Simulation summary

* reaction MoCp(CO)2(NO)* → Mo(CO)2(NO)* + (Cp)* on Mo(321) precovered with 10.8 O per nm², 1.67 nm² cell: rev-vdW-DF2 (remark: this method missed its lab check on clean surfaces' barriers; the surface itself rearranges; the layer rearranges into a higher form than its reference, and a lower one may exist; only an estimate, as no saddle converged) forward barrier Ea,fwd, referenced to the adsorbed reactant 2.59 eV, transition-state level on the energy profile, with the gas-phase reactant as zero -0.54 eV
* SiBrI(ads) → SiI(ads) + Br(ads) on Si-terminated Mo5Si3(110): RPBE//rev-vdW-DF2 forward barrier Ea,fwd, referenced to the adsorbed reactant 0.61 eV
* the reaction Mo(NH)(PF3)4* → Mo(PF3)4* + NH* on Mo/N-terminated β-Mo2N(001): r²SCAN+rVV10//rev-vdW-DF2 (remark: the same calculation in rev-vdW-DF2 missed its lab check; a bond is so stretched that an adsorbate may be little more than its pieces; further bonds break past the saddle) forward barrier Ea,fwd, referenced to the adsorbed reactant 0.51 eV
* the reaction SiF3I* → SiF2I* + F* on Co/Si-terminated CoSi2(110): optB88-vdW//rev-vdW-DF2 (remark: the same calculation in rev-vdW-DF2 missed its lab check; the path may rise further; only an estimate, as no saddle converged) forward barrier Ea,fwd, referenced to the adsorbed reactant 0.32 eV, transition-state level on the energy profile, with the gas-phase reactant as zero -0.27 eV
* reaction Al(hfac)Cl* → AlCl* + hfac* on Al/Cu-terminated θ-CuAl2(101), hfac: hexafluoroacetylacetonate: rev-vdW-DF2 (remark: this method missed its lab check; the saddle has no imaginary mode on a rigid slab) forward barrier Ea,fwd, referenced to the adsorbed reactant 1.45 eV
* surface reaction HCOOH(ads) → HCOO(ads) + H(ads) on Rh(211) precovered with 1.7 ethylcyclopentadienyl groups per nm², 1.78 nm² cell: rev-vdW-DF2 (remark: this method missed its lab check on clean surfaces' barriers) forward barrier Ea,fwd, referenced to the adsorbed reactant 0.25 eV, Ea of the reverse step, with the products adsorbed apart as the reference 1.16 eV
* CH3CH2CH(ads) → CH3CH2C(ads) + H(ads) on HfSi(210) (Si termination, b < c < a setting): optB88-vdW//rev-vdW-DF2 (remark: the same calculation in rev-vdW-DF2 missed its lab check) forward barrier Ea,fwd, referenced to the adsorbed reactant 1.10 eV
* elementary step cyclo[C(CH3)(SiCl)CHCHCHCH]* → C5H4Me* + SiCl* on the silicon-terminated PtSi(011) surface (cell with b < a < c): RPBE//rev-vdW-DF2 (remark: the surface itself rearranges) forward barrier Ea,fwd, referenced to the adsorbed reactant 0.50 eV
* reaction CO* → C* + O* on Si-terminated NbSi2(10-12) precovered with 11.7 O per nm², 1.53 nm² cell: rev-vdW-DF2 (remark: this method missed its lab check on clean surfaces' barriers; the surface itself rearranges; the layer rearranges into a higher form than its reference, and a lower one may exist; the layer has a lower arrangement that the search missed; may include a further rebuilding of the surface) forward barrier Ea,fwd, referenced to the adsorbed reactant 0.34 eV
* reaction Ti(CH3CH(CH3)O)2* → Ti(CH3CH(CH3)O)(CH3C(CH3)O)* + H* on Si/Ti-terminated Ti5Si3(0001): optB88-vdW//rev-vdW-DF2 (remark: the same calculation in rev-vdW-DF2 missed its lab check; the program warned about an electronic state) forward barrier Ea,fwd, referenced to the adsorbed reactant 0.39 eV
* reaction Ru(cymene)(chd)* → Ru(chd)* + cymene* on Ru(0001) precovered with 5.0 H per nm², 1.59 nm² cell, chd: 1,3-cyclohexadiene, cymene: p-cymene: rev-vdW-DF2 (remark: this method missed its lab check on clean surfaces' barriers; the search may have missed a lower arrangement of the layer; DFT didn't follow the whole path) forward barrier Ea,fwd, referenced to the adsorbed reactant 1.05 eV
* the reaction CHC(O)CC(O)O* → CHC(O)CCO* + O* on Ir(100): r²SCAN+rVV10//rev-vdW-DF2 (remark: the same calculation in rev-vdW-DF2 missed its lab check) forward barrier Ea,fwd, referenced to the adsorbed reactant 0.64 eV
* reaction Al(CH3)(Cp)* → Al(Cp)* + CH3* on Al-terminated D023-ZrAl3(110): r²SCAN+rVV10//rev-vdW-DF2 (remark: the same calculation in rev-vdW-DF2 missed its lab check) forward barrier Ea,fwd, referenced to the adsorbed reactant 0.05 eV
* reaction Cu(cod)* → Cu* + cod* on Al/Cu-terminated η2-CuAl(001) (axes b < c < a), cod: 1,5-cyclooctadiene: RPBE//rev-vdW-DF2 forward barrier Ea,fwd, referenced to the adsorbed reactant 0.56 eV
* reaction SiHF* → SiH* + F* on Si-terminated ZrSi2(021) (axes c < a < b): rev-vdW-DF2 (remark: this method missed its lab check; the barrier may be too low, as DFT didn't follow the whole path) forward barrier Ea,fwd, referenced to the adsorbed reactant 0.50 eV
* MoOBr* → MoBr* + O* on Si-terminated Mo3Si(110) with 17.7 Si/nm² preadsorbed, 1.35 nm² cell: rev-vdW-DF2 (remark: this method missed its lab check on clean surfaces' barriers; the surface itself rearranges; the saddle has no imaginary mode on a rigid slab; the search may have missed a lower arrangement of the layer) forward barrier Ea,fwd, referenced to the adsorbed reactant 0.51 eV